Within r²SCAN+rVV10, an inhibitor layer of (3-aminopropyl)triethoxysilane (bound by APTES + OH* → SiC9H22NO3* + H2O) on OH-terminated amorphous Al2O3 (7.2 OH nm⁻²) (supercell area 1.11 nm², surface density 0.9 molecules per nm²) (remark: another form of the layer is likelier; one patch of a glass that a learned potential made; some protons have moved; the slab has a lower form) is found to have a mean surface-adsorbate N-Al bond length of 2.24 Å, a Bader charge of the largest adsorbed moiety of a molecule, averaged over the molecules of 0.00 e and a change in the cell's dipole moment from the uninhibited surface (positive if its positive end points outward) of 0.51 e Å.